Simulation summary

- F on O's site in a stack of monoclinic HfO2(010) between TiN(001) electrodes, 2.1 Å from the electrode's outer plane at interface 1, at a site bonded to 3 Hf + 1 Ti, 9.4×10¹³ per cm²: DFT (r2SCAN) (remark: one site in one model; includes another atom's leaving its site; includes a wider rearrangement of the stack; only its sign was checked against measurements) electron barrier shift (positive for an increase in effective work function) -0.21 eV
- amorphous InGaZnO4 quenched at 3 K/ps, 15 O atoms (those within 4 Å of the defect) at an O vacancy holding one H (charge -1; as H on metal; the missing O was bonded to 1 In, 1 Ga and 2 Zn; nearest metals Ga at 1.7 Å, Zn at 1.9 Å, In at 2.4 Å, Zn at 2.5 Å and Ga at 3.5 Å): DFT (r2SCAN) (remark: not checked against measurements; a learned potential made the glass; it may ionize in a larger cell; metals trap two of the electrons, and in HSE06 such forms are almost never as stable as charge +1; without the cell's charged background, about 0.2 eV higher per unit of positive charge) average O 1s XPS binding-energy shift (initial-state approximation, referenced to the same atoms without the defect) -0.21 eV
- Si(111) with one H bonded to every outermost Si atom, etch step (*Si)GeH3 + HCl(g) → *SiH + GeH3Cl(g) (HCl breaking the last Ge-Si back bond), surface unit cell of 1.15 nm²: transition-state theory on ωB97M-V//r2SCAN+rVV10 (remark: r2SCAN+rVV10 missed its lab check on barriers) log10 of the gas-surface reaction rate per open site in s⁻¹ at 1 Torr and 25 °C, gas phase as the initial state -24.7, log10 of the gas-surface reaction rate per open site in s⁻¹ at 1 Torr and 250 °C, gas phase as the initial state -13.1, log10 of the gas-surface reaction rate per open site in s⁻¹ at 1 Torr and 600 °C, gas phase as the initial state -6.7, log10 of the rate constant (s⁻¹) from the adsorbed state at 25 °C -17.9
- gas-phase reaction C6H5NH2 + SiH(OSiH3)3 → H2 + Si(OSiH3)3(NHC6H5), second reactant: a molecular model of a hydride; surface modeled: silica: transition-state theory with Eckart tunneling on PBE0-D3(BJ)//ωB97X-D3(BJ) (remark: not checked against measurements) log₁₀ of the rate coefficient in cm³ molecule⁻¹ s⁻¹ at 100 °C in the high-pressure limit -35.5, log₁₀ of the rate coefficient in cm³ molecule⁻¹ s⁻¹ at 200 °C in the high-pressure limit -31.6, log₁₀ of the rate coefficient in cm³ molecule⁻¹ s⁻¹ at 300 °C in the high-pressure limit -29.0, log₁₀ of the rate coefficient in cm³ molecule⁻¹ s⁻¹ at 400 °C in the high-pressure limit -27.1
- monoclinic hafnia, F_{i}–Al_{Hf}, q = -1, S = 1/2, approximately C1 symmetry: hybrid DFT (HSE06) (remark: this charge is never the stable one) total net spin on aluminum atoms 0.00 electrons, total net spin on fluorine atoms 0.00 electrons, total net spin on hafnium atoms -0.03 electrons, total net spin on oxygen atoms 1.03 electrons
- the gas-phase reaction Si(CH3)3(OCH3) + cyclo[NHSiH2NHSiH2] → Si(CH3)3(cyclo[NSiH2NHSiH2]) + CH3OH, second reactant: a molecular model of a silazane ring of two Si; surface modeled: silicon nitride: r2SCAN-D4//ωB97X-D3(BJ) (remark: not checked against measurements; a structure keeps a stray imaginary mode) enthalpy change of the reaction at 298 K 23.9 kJ mol⁻¹
- gas-phase bond fission of GeI4 yielding GeI3 + I: CCSD(T)//ωB97X-D3(BJ) (remark: not checked against measurements) BDE(0 K) 2.26 eV
- cubic boron nitride, point defect Y_{B}, 1e20 neutral defects per cm³ at 300 K, in the relaxation time approximation: HSE06 (partly with r2SCAN force constants) + T-matrix and Boltzmann transport (remark: the same calculation in r2SCAN missed its lab check; from a small supercell, whose images affect the defect strongly) frequency up to which the spectral thermal conductivity integrates to 50% of κ_lat 12 THz, phonon mean free path at 50% cumulative thermal conductivity 83 nm